{"formula": "Rh2ZnGe", "sg": "P4/mmm", "xc": "SCAN", "mean density of states in a window of roughly ±0.2 eV centred on EF [states/eV per atom]": 0.363, "Fermi-surface average of vF [10⁵ m/s]": 4.751}
{"formula": "YPd4Ag", "sg": "F-43m", "xc": "WC", "mean density of states in a window of roughly ±0.2 eV centred on EF [states/eV per atom]": 0.777}
{"formula": "Ru2CoAl4", "sg": "R-3m", "case": "[11-20] axis strained uniaxially by -1%", "xc": "PBEsol", "mean density of states in a window of roughly ±0.2 eV centred on EF [states/eV per atom]": 0.508, "total energy per atom referenced to zero strain [meV atom⁻¹]": 0.878, "uniaxial stress (tension positive) [GPa]": -1.952}
{"formula": "SrZnSi", "sg": "P63/mmc", "xc": "HSE06", "mean density of states in a window of roughly ±0.2 eV centred on EF [states/eV per atom]": 0.126}
{"formula": "YAgZn2", "sg": "Fm-3m", "xc": "r²SCAN+SOC", "mean density of states in a window of roughly ±0.2 eV centred on EF [states/eV per atom]": 0.344, "Fermi-surface average of vF [10⁵ m/s]": 6.625}
{"formula": "Ra2Fe4AsP3", "sg": "Amm2", "xc": "r2SCAN", "mean density of states in a window of roughly ±0.2 eV centred on EF [states/eV per atom]": 0.510}
{"formula": "MoNi3Zn2", "sg": "P4/mmm", "xc": "PBEsol", "mean density of states in a window of roughly ±0.2 eV centred on EF [states/eV per atom]": 0.604, "shear modulus (VRH average) [GPa]": 87.89, "Hill Young's modulus EH [GPa]": 229.4, "elastic constant C11 [GPa]": 327.9, "elastic constant C12 [GPa]": 112.1, "elastic constant C13 [GPa]": 164.2}
{"formula": "ScRhCuAu", "sg": "Pmmm", "case": "using the ScRhPtAu cell parameters", "xc": "LDA", "mean density of states in a window of roughly ±0.2 eV centred on EF [states/eV per atom]": 0.198, "Fermi-surface average of vF [10⁵ m/s]": 5.420}
{"formula": "CuRh2Zn", "sg": "I-4m2", "case": "using the IrRh2Zn cell parameters", "xc": "HISS", "mean density of states in a window of roughly ±0.2 eV centred on EF [states/eV per atom]": 0.307, "DOS spin polarization near EF [%]": 1.52, "maximum site-projected spin moment [Bohr magnetons]": 0.848}
{"formula": "Ti2TaMo3", "sg": "Cmm2", "xc": "PBEsol", "mean density of states in a window of roughly ±0.2 eV centred on EF [states/eV per atom]": 1.196, "shear modulus (VRH average) [GPa]": 62.50, "Hill Young's modulus EH [GPa]": 169.8, "direction-averaged Drude plasma frequency [eV]": 5.891, "orientationally averaged ρλ figure of merit [10⁻¹⁶ Ω m²]": 6.756, "Voigt-Reuss-Hill Poisson ratio ν_VRH": 0.358}
{"formula": "ZrTiPd", "sg": "P4/nmm", "case": "(001) biaxial strain, ε = +1.6%", "xc": "PBEsol+SOC", "mean density of states in a window of roughly ±0.2 eV centred on EF [states/eV per atom]": 0.796}
{"formula": "epsilon-tantalum nitride", "sg": "P-62m", "xc": "HSE06", "mean density of states in a window of roughly ±0.2 eV centred on EF [states/eV per atom]": 0.068}
{"formula": "Sr2FeCuO6", "sg": "R-3", "case": "on the lattice of Sr2FeAuO6", "xc": "rev-vdW-DF2", "mean density of states in a window of roughly ±0.2 eV centred on EF [states/eV per atom]": 0.613, "DOS spin polarization near EF [%]": -40.98, "maximum site-projected spin moment [Bohr magnetons]": 2.409}
{"formula": "Mo4W5", "sg": "P-3m1", "case": "on the lattice of Ta4W5", "xc": "PBEsol", "mean density of states in a window of roughly ±0.2 eV centred on EF [states/eV per atom]": 0.546}
{"formula": "SnCu", "sg": "P6/mmm", "xc": "HSE06", "mean density of states in a window of roughly ±0.2 eV centred on EF [states/eV per atom]": 0.333}
{"formula": "AuCuGa", "sg": "P3m1", "xc": "PBEsol", "mean density of states in a window of roughly ±0.2 eV centred on EF [states/eV per atom]": 0.296, "Fermi-surface average of vF [10⁵ m/s]": 8.964, "elastic constant C11 [GPa]": 174.0, "elastic constant C12 [GPa]": 98.48, "elastic constant C13 [GPa]": 91.38, "elastic constant C33 [GPa]": 190.0}
{"formula": "AlPd2", "sg": "I4/mmm", "xc": "MS-PBEl", "mean density of states in a window of roughly ±0.2 eV centred on EF [states/eV per atom]": 0.366, "Fermi-surface average of vF [10⁵ m/s]": 7.122}
{"formula": "BaSrSb", "sg": "P4/nmm", "xc": "LDA", "mean density of states in a window of roughly ±0.2 eV centred on EF [states/eV per atom]": 1.625}
{"formula": "Y2RuNiZn", "sg": "Imm2", "xc": "rev-vdW-DF2", "mean density of states in a window of roughly ±0.2 eV centred on EF [states/eV per atom]": 0.666}
{"formula": "PtNiGeSi", "sg": "Pmm2", "case": "pressure: 7.5 GPa", "xc": "r2SCAN", "mean density of states in a window of roughly ±0.2 eV centred on EF [states/eV per atom]": 0.215, "Fermi-surface average of vF [10⁵ m/s]": 6.722}
{"formula": "Ta3Rh5", "sg": "Cmmm", "case": "+1.6% biaxial strain in the (001) plane", "xc": "WC", "mean density of states in a window of roughly ±0.2 eV centred on EF [states/eV per atom]": 0.792}
{"formula": "Mg2AuAl3", "sg": "R-3m", "xc": "vdW-DF-cx", "mean density of states in a window of roughly ±0.2 eV centred on EF [states/eV per atom]": 0.400}
{"formula": "WZnAl2", "sg": "I-4m2", "xc": "LAK", "mean density of states in a window of roughly ±0.2 eV centred on EF [states/eV per atom]": 0.124}
{"formula": "SrCd2As2", "sg": "R-3m", "xc": "PBEsol", "mean density of states in a window of roughly ±0.2 eV centred on EF [states/eV per atom]": 0.062}
{"formula": "La4Zn3Ga", "sg": "R-3m", "xc": "r²SCAN+SOC", "mean density of states in a window of roughly ±0.2 eV centred on EF [states/eV per atom]": 1.060}
{"formula": "ScMnCo4", "sg": "F-43m", "case": "using the YMnCo4 cell parameters", "xc": "HSE06", "mean density of states in a window of roughly ±0.2 eV centred on EF [states/eV per atom]": 0.351, "DOS spin polarization near EF [%]": 5.45, "maximum site-projected spin moment [Bohr magnetons]": 4.233}
{"formula": "BaPtBiO6", "sg": "P312", "case": "[11-20] axis strained uniaxially by -1%", "xc": "AM05", "mean density of states in a window of roughly ±0.2 eV centred on EF [states/eV per atom]": 0.869}
{"formula": "TiV2CN2", "sg": "P3m1", "xc": "PBEsol", "mean density of states in a window of roughly ±0.2 eV centred on EF [states/eV per atom]": 0.692, "DOS spin polarization near EF [%]": -1.14, "shear modulus (VRH average) [GPa]": 187.2, "Hill Young's modulus EH [GPa]": 466.3, "elastic constant C11 [GPa]": 554.5, "elastic constant C12 [GPa]": 180.8}
{"formula": "SrPtBi2", "sg": "Cmmm", "xc": "OFR2", "mean density of states in a window of roughly ±0.2 eV centred on EF [states/eV per atom]": 0.200}
{"formula": "ZrPd2Au", "sg": "I4/mmm", "case": "pressure: 5 GPa", "xc": "WC", "mean density of states in a window of roughly ±0.2 eV centred on EF [states/eV per atom]": 0.325, "Fermi-surface average of vF [10⁵ m/s]": 5.904}
{"formula": "Rh2Ga2Ge", "sg": "P-3m1", "case": "using the Co2Ga2Ge cell parameters", "xc": "PBEsol+SOC", "mean density of states in a window of roughly ±0.2 eV centred on EF [states/eV per atom]": 0.368}
{"formula": "titanium arsenide (TiAs)", "sg": "P63/mmc", "case": "pressure: 5 GPa", "xc": "HSE03", "mean density of states in a window of roughly ±0.2 eV centred on EF [states/eV per atom]": 0.328}